Calculated properties

Formula; Symmetry; Case; Functional; Remark; Result
beta-Si3N4; P63/m; vanadium (V, which isn't a vacancy) on Si's site, net spin 0 μB at charge +1 and 1 μB at charge 0; HISS + one-dimensional multiphonon theory with HSE06 coupling; "depends on where the coupling is taken; such values missed their lab check badly, and real capture can be far faster"; hole capture cross-section σp at 300 K via direct multiphonon emission, defect charge q = 0 before capture 4.7e-19 cm²
gas-phase reaction TiCl4(PMe3) → TiCl4 + PMe3; -; -; PBE0-D3(BJ); not checked against measurements; "BDE at 298 K 89.7 kJ/mol; entropy of reaction at 298 K and 1 bar 160 J/(mol K)"
surface-hydroxylated m-ZrO2(001) (7.5 OH_br/nm²); -; "O atom (in ClMoO2; bonded to Mo, and to Zr of the surface) of the adsorbed product of the step O-H* + MoO2Cl2 → O-MoO2Cl* + HCl, θ = 0.93 nm⁻²"; r2SCAN ΔSCF on r2SCAN+rVV10 geometries; "its lab check passed, but had no case like this; the product may have lower forms"; "O 1s XPS binding energy referred to the vacuum level of the surface before adsorption and calibrated to a single measured peak 535.86 eV; O 1s relative binding energy (substrate line set to zero) 0.84 eV; O 1s CLS in the initial-state approximation, relative to the substrate peak 0.98 eV; final-state contribution to the O 1s core-level shift relative to the substrate peak -0.14 eV"
amorphous mixed oxide of indium, gallium and zinc in the atomic proportions 1:4:1; -; Ga atom (bonded to 5 O at 1.89 to 2.00 Å), quenched, defect-free, sample ID 2; LAK on r2SCAN geometries; "such values missed their lab check; a learned potential made the glass"; quadrupole interaction constant C_Q of the ⁷¹Ga nucleus 11.5 MHz
gaseous BOBr⁺; -; doublet, cation of: bromooxoboron; ωB97X-D3(BJ); -; "harmonic normal-mode frequency no. 1 of 4 counted from the lowest 293 cm-1; harmonic normal-mode frequency no. 2 of 4 counted from the lowest 349 cm-1; harmonic normal-mode frequency no. 3 of 4 counted from the lowest 606 cm-1; harmonic normal-mode frequency no. 4 of 4 counted from the lowest 1366 cm-1"
bare Ge(100), with buckled dimers (p(2×2)); -; "surface Ge atom (bonded to 3 Ge, and to I of the adsorbate; 0.5 Å below the adsorbate-free surface's top heavy atom; one of 2 alike) beside reacted SiH2I2 (split into H2ISi (on Ge) and I (on Ge)), coverage 0.78 per nm²"; r2SCAN ΔSCF on r2SCAN+rVV10 geometries; "its lab check passed, but had no case like this; a 3p hole stands in for the 3d one; other products may be lower"; "Ge 3d5/2 XPS binding energy referred to the vacuum level of the surface before adsorption and calibrated to a single measured peak 34.18 eV; Ge 3d5/2 relative binding energy (substrate line set to zero) 0.38 eV; Ge 3d5/2 CLS in the initial-state approximation, relative to the substrate peak 0.26 eV; final-state contribution to the Ge 3d5/2 core-level shift relative to the substrate peak 0.12 eV"
low-cristobalite SiO2(101) with 4.9 single silanol groups per square nanometre; -; "reaction O-Hf(NEtMe)2(OH)* + H2O → O-Hf(NEtMe)(OH)2* + HNEtMe (co-reactant's ligand exchange; following O-H* + Hf(NEtMe)4 → O-Hf(NEtMe)3* + HNEtMe and then O-Hf(NEtMe)3* + H2O → O-Hf(NEtMe)2(OH)* + HNEtMe; the grafted Hf is bonded to one O and one OH of the surface), in-plane supercell area 1.63 nm²"; r2SCAN+rVV10; -; "transition-state Bader charge of the reacting Hf atom 2.64 e; transition-state Bader charge of the reacting N atom -1.25 e; transition-state Bader charge of the reacting O atom -1.24 e; transition-state Bader charge of the reacting H atom 0.56 e"
*NHN → *N2 + *H over Ir(211); -; -; RPBE//rev-vdW-DF2; -; barrier height from the adsorbed reactant to the transition state 0.96 eV
Ru vacancy on Os2Al3-structured Ru2Al3(001) with Al termination; -; without reconstruction, thermodynamically most stable termination; GGA-PBEsol; "the same calculation in r2SCAN missed its lab check on pure metals' adatoms; uses lower magnetic states in which it wasn't relaxed"; "migration energy 3.07 eV; diffusion activation energy Q = E_f + Em, stoichiometric crystal at 300 °C 4.62 eV"
gaseous bis(cyclopentadienyl)magnesium (MgCp2); -; Mg atom (bonded to 10 C), one molecule in free space; r2SCAN on r2SCAN+rVV10 geometries; -; "Bader charge on Mg in the ground state 1.65 e; Mg Bader charge (core-hole state, incl. hole charge) 2.09 e"
the fifth transition state in the aqueous cleavage of the Si-N bond of Si(NH2)3-NHSiH3 (a cluster model of silicon nitride) by water (helped by H2SO4); -; "3 further explicit waters, etchant at 1 mol/L, its parts already together, associative path; at this point: H transfer"; B3LYP-D4/C-PCM; -; "d(Si–N) for the bond to the leaving group 1.779 Å; unsigned wavenumber of the imaginary mode 682 cm-1"
hexagonal aluminium nitride (AlN); No. 186; Bi_N at the (0001) I1 stacking fault, charge state 0; r²SCAN; -; "QTAIM charge of Bi in the site adjacent to the fault plane -2.12 e; distance between bismuth and its closest atom, for Bi on the site nearest the fault plane 2.394 Å; Q_Bader(Bi), far from the fault -2.13 e; dNN(Bi) far from the fault 2.392 Å; V_rel (far from the fault) 26.1 Å3"